compound & system & functional & remark & result \\
\hline
dissociation AlH2(acac)* → AlH2* + acac* on the Al/Co-terminated CoAl(110) surface & acac: acetylacetonate & harmonic transition-state theory on r2SCAN+rVV10//rev-vdW-DF2 & the same calculation in rev-vdW-DF2 missed its lab check on barriers; a much lower path may exist; the slab's lower magnetic state isn't used & decadic logarithm of the forward rate coefficient in s⁻¹ at 200 °C -8.6; decadic logarithm of the forward rate coefficient in s⁻¹ at 300 °C -5.2; decadic logarithm of the forward rate coefficient in s⁻¹ at 400 °C -2.7; 300 °C reverse rate constant per site at unit coverages, log10(k/s⁻¹) 4.9; log10 of the reaction probability per incident gas molecule at 300 °C 0.0 \\
reaction cyclo[CH2CH2CH2CH2CH2CH]* → cyclo[CH2CH2CH2CH2CHCH]* + H* on Mo/N-terminated β-Mo2N(001) & - & harmonic transition-state theory on RPBE//rev-vdW-DF2 & - & decadic logarithm of the forward rate coefficient in s⁻¹ at 200 °C 8.8; decadic logarithm of the forward rate coefficient in s⁻¹ at 300 °C 9.7; decadic logarithm of the forward rate coefficient in s⁻¹ at 400 °C 10.3; 300 °C reverse rate constant per site at unit coverages, log10(k/s⁻¹) 11.0 \\
MoHF4(ads) → MoF4(ads) + H(ads) on the Mo(110) surface & - & harmonic transition-state theory on r2SCAN+rVV10//rev-vdW-DF2 & the same calculation in rev-vdW-DF2 missed its lab check on barriers & decadic logarithm of the forward rate coefficient in s⁻¹ at 200 °C 12.2; decadic logarithm of the forward rate coefficient in s⁻¹ at 300 °C 12.2; decadic logarithm of the forward rate coefficient in s⁻¹ at 400 °C 12.2; 300 °C reverse rate constant per site at unit coverages, log10(k/s⁻¹) 6.7 \\
the reaction AlH3I* → AlH2I* + H* on Al/Sc-terminated Al3Sc(111) & - & harmonic transition-state theory on RPBE//rev-vdW-DF2 & a pose with a barely broken bond is lower; the saddle has no imaginary mode on a rigid slab & decadic logarithm of the forward rate coefficient in s⁻¹ at 200 °C 12.5; decadic logarithm of the forward rate coefficient in s⁻¹ at 300 °C 12.5; decadic logarithm of the forward rate coefficient in s⁻¹ at 400 °C 12.5 \\
reaction SiH2I2* → SiHI2* + H* on Si-terminated CoSi2(111) precovered with 4.0 (Cp) per nm² & slab area 1.49 × 10⁻¹⁴ cm² per cell & harmonic transition-state theory on r2SCAN+rVV10//rev-vdW-DF2 & the same calculation in rev-vdW-DF2 missed its lab check on clean surfaces' barriers & decadic logarithm of the forward rate coefficient in s⁻¹ at 200 °C 4.0; decadic logarithm of the forward rate coefficient in s⁻¹ at 300 °C 5.6; decadic logarithm of the forward rate coefficient in s⁻¹ at 400 °C 6.7; common logarithm of the reaction probability per surface collision from the gas phase at 300 °C, layer blocking not included -6.4 \\
the reaction cyclo[C(CH3)N(CH3)SiN(CH3)]* → SiN(C(CH3)(NCH3))(CH3)* on Ru(10-11) & - & harmonic transition-state theory on RPBE//rev-vdW-DF2 & - & decadic logarithm of the forward rate coefficient in s⁻¹ at 200 °C 11.5; decadic logarithm of the forward rate coefficient in s⁻¹ at 300 °C 11.8; decadic logarithm of the forward rate coefficient in s⁻¹ at 400 °C 12.0; common logarithm of the rate constant of the back reaction in s⁻¹ at 300 °C 6.0 \\
surface reaction BH2N(C(CH3)(NCH(CH3)2))(CH(CH3)2)(ads) → BHN(C(CH3)(NCH(CH3)2))(CH(CH3)2)(ads) + H(ads) on Cu(111) & - & harmonic transition-state theory on RPBE//rev-vdW-DF2 & the reactant is unbound in this method, so this means little & decadic logarithm of the forward rate coefficient in s⁻¹ at 200 °C 8.3; decadic logarithm of the forward rate coefficient in s⁻¹ at 300 °C 9.2; decadic logarithm of the forward rate coefficient in s⁻¹ at 400 °C 9.8 \\
dissociation of adsorbed CNH into adsorbed CN and H on the N/Ti-terminated TiN(100) surface & - & harmonic transition-state theory on RPBE//rev-vdW-DF2 & - & decadic logarithm of the forward rate coefficient in s⁻¹ at 200 °C 11.3; decadic logarithm of the forward rate coefficient in s⁻¹ at 300 °C 12.0; decadic logarithm of the forward rate coefficient in s⁻¹ at 400 °C 12.5; 300 °C reverse rate constant per site at unit coverages, log10(k/s⁻¹) 5.7 \\
the reaction RhCl(PF3)2* → RhCl(PF3)* + PF3* on Al/Rh-terminated RhAl(110) & - & harmonic transition-state theory on rev-vdW-DF2 & this method missed its lab check on barriers; it probably has a faster way to split; only an estimate, as no saddle converged & decadic logarithm of the forward rate coefficient in s⁻¹ at 200 °C 7.1; decadic logarithm of the forward rate coefficient in s⁻¹ at 300 °C 8.2; decadic logarithm of the forward rate coefficient in s⁻¹ at 400 °C 9.1; 300 °C reverse rate constant per site at unit coverages, log10(k/s⁻¹) -0.1; log10 of the reaction probability per incident gas molecule at 300 °C 0.0 \\
the reaction Al(acac)(CH3)* → Al(CH3)* + acac* on Co(0001) & acac: acetylacetonate & harmonic transition-state theory on RPBE//rev-vdW-DF2 & - & decadic logarithm of the forward rate coefficient in s⁻¹ at 200 °C 2.9; decadic logarithm of the forward rate coefficient in s⁻¹ at 300 °C 4.7; decadic logarithm of the forward rate coefficient in s⁻¹ at 400 °C 6.0; 300 °C reverse rate constant per site at unit coverages, log10(k/s⁻¹) 9.3 \\
reaction Al(Cp)* → Al* + (Cp)* on Al-terminated θ-CuAl2(001) & - & harmonic transition-state theory on rev-vdW-DF2 & this method missed its lab check on barriers; no saddle was found on the path & decadic logarithm of the forward rate coefficient in s⁻¹ at 200 °C 6.2; decadic logarithm of the forward rate coefficient in s⁻¹ at 300 °C 7.3; decadic logarithm of the forward rate coefficient in s⁻¹ at 400 °C 8.0; 300 °C reverse rate constant per site at unit coverages, log10(k/s⁻¹) 4.0; log10 of the reaction probability per incident gas molecule at 300 °C 0.0 \\
the reaction SiBr2CH3* → CH3* + SiBr2* on Si-terminated tetragonal WSi2(112) & - & harmonic transition-state theory on rev-vdW-DF2 & this method missed its lab check on barriers; only an estimate, as no saddle converged & decadic logarithm of the forward rate coefficient in s⁻¹ at 200 °C 2.3; decadic logarithm of the forward rate coefficient in s⁻¹ at 300 °C 4.1; decadic logarithm of the forward rate coefficient in s⁻¹ at 400 °C 5.3; 300 °C reverse rate constant per site at unit coverages, log10(k/s⁻¹) 1.6 \\
the reaction CH3C(CH2)OH* → CH3C(CH)OH* + H* on Si-terminated MnP-type RhSi(011) (axes b < a < c) & - & harmonic transition-state theory on optB88-vdW//rev-vdW-DF2 & the same calculation in rev-vdW-DF2 missed its lab check on barriers & decadic logarithm of the forward rate coefficient in s⁻¹ at 200 °C 6.7; decadic logarithm of the forward rate coefficient in s⁻¹ at 300 °C 7.8; decadic logarithm of the forward rate coefficient in s⁻¹ at 400 °C 8.6; 300 °C reverse rate constant per site at unit coverages, log10(k/s⁻¹) 6.8; log10 of the reaction probability per incident gas molecule at 300 °C -0.2 \\
CCHCHCHCHO(ads) → CCHCHCHCO(ads) + H(ads) on the Ni(111) surface & - & harmonic transition-state theory on rev-vdW-DF2 & this method missed its lab check on barriers & decadic logarithm of the forward rate coefficient in s⁻¹ at 200 °C 8.1; decadic logarithm of the forward rate coefficient in s⁻¹ at 300 °C 9.0; decadic logarithm of the forward rate coefficient in s⁻¹ at 400 °C 9.7; 300 °C reverse rate constant per site at unit coverages, log10(k/s⁻¹) 5.2 \\
reaction Ir(C2H4)2(Cp)* → Ir(C2H4)2* + (Cp)* on Ir(111) & - & harmonic transition-state theory on rev-vdW-DF2 & this method missed its lab check on barriers; the path may rise further; only an estimate, as no saddle converged & decadic logarithm of the forward rate coefficient in s⁻¹ at 200 °C 8.2; decadic logarithm of the forward rate coefficient in s⁻¹ at 300 °C 9.2; decadic logarithm of the forward rate coefficient in s⁻¹ at 400 °C 9.9; 300 °C reverse rate constant per site at unit coverages, log10(k/s⁻¹) -15.2; log10 of the reaction probability per incident gas molecule at 300 °C -0.4 \\
SiH2Cl2(ads) → SiHCl2(ads) + H(ads) on the W(110) surface & - & harmonic transition-state theory on rev-vdW-DF2 & this method missed its lab check on barriers; it probably has a faster way to split & decadic logarithm of the forward rate coefficient in s⁻¹ at 200 °C 12.9; decadic logarithm of the forward rate coefficient in s⁻¹ at 300 °C 13.0; decadic logarithm of the forward rate coefficient in s⁻¹ at 400 °C 13.0; 300 °C reverse rate constant per site at unit coverages, log10(k/s⁻¹) 10.7; log10 of the reaction probability per incident gas molecule at 300 °C 0.0 \\
surface reaction C2H5(ad) → CH3(ad) + CH2(ad) on Si-terminated TiSi2(021) (C49 phase, axis order a < c < b) & - & harmonic transition-state theory on RPBE//rev-vdW-DF2 & - & decadic logarithm of the forward rate coefficient in s⁻¹ at 200 °C -8.5; decadic logarithm of the forward rate coefficient in s⁻¹ at 300 °C -4.6; decadic logarithm of the forward rate coefficient in s⁻¹ at 400 °C -1.9; 300 °C reverse rate constant per site at unit coverages, log10(k/s⁻¹) -4.6 \\
elementary step SiC* -> C* + Si* on the Rh(211) surface & - & harmonic transition-state theory on rev-vdW-DF2 & this method missed its lab check on barriers & decadic logarithm of the forward rate coefficient in s⁻¹ at 200 °C 8.7; decadic logarithm of the forward rate coefficient in s⁻¹ at 300 °C 9.5; decadic logarithm of the forward rate coefficient in s⁻¹ at 400 °C 10.1; 300 °C reverse rate constant per site at unit coverages, log10(k/s⁻¹) 0.6 \\
the reaction CH2NCH* → CHNCH* + H* on Al/Ir-terminated IrAl(110) & - & harmonic transition-state theory on rev-vdW-DF2 & this method missed its lab check on barriers & decadic logarithm of the forward rate coefficient in s⁻¹ at 200 °C 8.8; decadic logarithm of the forward rate coefficient in s⁻¹ at 300 °C 9.6; decadic logarithm of the forward rate coefficient in s⁻¹ at 400 °C 10.1; 300 °C reverse rate constant per site at unit coverages, log10(k/s⁻¹) 4.9 \\
reaction Ta(N(CH3)2)* → Ta* + N(CH3)2* on N-terminated ε-TaN(10-11) & - & harmonic transition-state theory on RPBE//rev-vdW-DF2 & - & decadic logarithm of the forward rate coefficient in s⁻¹ at 200 °C -2.4; decadic logarithm of the forward rate coefficient in s⁻¹ at 300 °C 0.1; decadic logarithm of the forward rate coefficient in s⁻¹ at 400 °C 1.8; 300 °C reverse rate constant per site at unit coverages, log10(k/s⁻¹) 7.6 \\
surface reaction Ta(CH3)3Cl2(ads) + AlH3(ads) → Ta(CH3)3Cl(ads) + AlH3Cl(ads) on Al-terminated Al3Ta(110) & - & harmonic transition-state theory on r2SCAN+rVV10//rev-vdW-DF2 & the same calculation in rev-vdW-DF2 missed its lab check on barriers; an adsorbed state has a lower form, perhaps behind a barrier; a lower path, on which other bonds change too, may exist & common logarithm of the rate constant of the forward reaction in s⁻¹ per site, at 200 °C and unit coverages 0.8; common logarithm of the rate constant of the forward reaction in s⁻¹ per site, at 300 °C and unit coverages 2.8; common logarithm of the rate constant of the forward reaction in s⁻¹ per site, at 400 °C and unit coverages 4.1 \\
surface decomposition of CH3OH* to CH3O* + H* on the Si termination of Mo3Si(110) & - & harmonic transition-state theory on r2SCAN+rVV10//rev-vdW-DF2 & the same calculation in rev-vdW-DF2 missed its lab check on barriers & decadic logarithm of the forward rate coefficient in s⁻¹ at 200 °C 5.6; decadic logarithm of the forward rate coefficient in s⁻¹ at 300 °C 6.9; decadic logarithm of the forward rate coefficient in s⁻¹ at 400 °C 7.8; 300 °C reverse rate constant per site at unit coverages, log10(k/s⁻¹) 3.2; log10 of the reaction probability per incident gas molecule at 300 °C -2.7 \\
SiIN(C(CH3)(NCH(CH3)2))(CH(CH3)2)* → SiN(C(CH3)(NCH(CH3)2))(CH(CH3)2)* + I* on Si-terminated NiSi2(111) & - & harmonic transition-state theory on RPBE//rev-vdW-DF2 & - & decadic logarithm of the forward rate coefficient in s⁻¹ at 200 °C 9.9; decadic logarithm of the forward rate coefficient in s⁻¹ at 300 °C 10.4; decadic logarithm of the forward rate coefficient in s⁻¹ at 400 °C 10.8; 300 °C reverse rate constant per site at unit coverages, log10(k/s⁻¹) 6.3 \\
the reaction Ni(CH3CH(CH3)NCHCHNC(CH3)CH3)* → Ni* + CH3CH(CH3)NCHCHNC(CH3)CH3* on Ni/Si-terminated NiSi(111) & - & harmonic transition-state theory on optB88-vdW//rev-vdW-DF2 & the same calculation in rev-vdW-DF2 missed its lab check on barriers; the saddle has no imaginary mode on a rigid slab; the barrier may be far too high, as the path may not begin at the reactant's lowest pose & decadic logarithm of the forward rate coefficient in s⁻¹ at 200 °C 6.3; decadic logarithm of the forward rate coefficient in s⁻¹ at 300 °C 7.4; decadic logarithm of the forward rate coefficient in s⁻¹ at 400 °C 8.2 \\
elementary step Ti(C2H5)(CH3)Cl2(ads) + H(ads) → Ti(CH3)Cl2(ads) + C2H6(ads) on the Al-terminated (110) surface of Al3Ti & - & harmonic transition-state theory on RPBE//rev-vdW-DF2 & - & common logarithm of the rate constant of the forward reaction in s⁻¹ per site, at 200 °C and unit coverages 7.1; common logarithm of the rate constant of the forward reaction in s⁻¹ per site, at 300 °C and unit coverages 8.3; common logarithm of the rate constant of the forward reaction in s⁻¹ per site, at 400 °C and unit coverages 9.1; 300 °C reverse rate constant per site at unit coverages, log10(k/s⁻¹) -1.1 \\
the reaction cyclo[CH(SiCl3)CHCHCHCH]* → cyclo[CH(SiCl2)CHCHCHCH]* + Cl* on Si-terminated TaSi2(10-12) & - & harmonic transition-state theory on optB88-vdW//rev-vdW-DF2 & the same calculation in rev-vdW-DF2 missed its lab check on barriers & decadic logarithm of the forward rate coefficient in s⁻¹ at 200 °C -1.4; decadic logarithm of the forward rate coefficient in s⁻¹ at 300 °C 1.1; decadic logarithm of the forward rate coefficient in s⁻¹ at 400 °C 2.9; 300 °C reverse rate constant per site at unit coverages, log10(k/s⁻¹) -6.1; log10 of the reaction probability per incident gas molecule at 300 °C -7.3 \\
reaction Ru(acac)(CO)2* → Ru(acac)(CO)* + CO* on Al-terminated RuAl(100) & acac: acetylacetonate & harmonic transition-state theory on r2SCAN+rVV10//rev-vdW-DF2 & the same calculation in rev-vdW-DF2 missed its lab check on barriers & decadic logarithm of the forward rate coefficient in s⁻¹ at 200 °C -5.7; decadic logarithm of the forward rate coefficient in s⁻¹ at 300 °C -2.4; decadic logarithm of the forward rate coefficient in s⁻¹ at 400 °C 0.0; 300 °C reverse rate constant per site at unit coverages, log10(k/s⁻¹) 5.4 \\
dissociation of adsorbed SiHN(CH3)2 into adsorbed SiN(CH3)2 and adsorbed H on the Ru/Si-terminated (110) surface of CsCl-type RuSi & - & harmonic transition-state theory on r2SCAN+rVV10//rev-vdW-DF2 & the same calculation in rev-vdW-DF2 missed its lab check on barriers & decadic logarithm of the forward rate coefficient in s⁻¹ at 200 °C 11.7; decadic logarithm of the forward rate coefficient in s⁻¹ at 300 °C 12.3; decadic logarithm of the forward rate coefficient in s⁻¹ at 400 °C 12.7; 300 °C reverse rate constant per site at unit coverages, log10(k/s⁻¹) 9.9 \\
the reaction SiClCH3* → CH3* + SiCl* on Si-terminated NbSi2(10-12) & - & harmonic transition-state theory on RPBE//rev-vdW-DF2 & the surface itself rearranges & decadic logarithm of the forward rate coefficient in s⁻¹ at 200 °C 0.0; decadic logarithm of the forward rate coefficient in s⁻¹ at 300 °C 2.1; decadic logarithm of the forward rate coefficient in s⁻¹ at 400 °C 3.6; 300 °C reverse rate constant per site at unit coverages, log10(k/s⁻¹) -0.4 \\